Calculated properties

Q: What does HLE17 give for rhombohedral RbTcF<sub>6</sub> [R-3m, No. 166] (remark: doubtful: the average over energy may be far from the value at the Fermi level itself, and can even change the other way)?
A: The density of electronic states g(E) within roughly 0.4 eV on either side of the Fermi level is 1.044 states/eV per atom.

Q: What does HSE06 give for the (0001) surface of Li3As [P63/mmc] (3.9 Å film)?
A: The EA is 1.7 eV.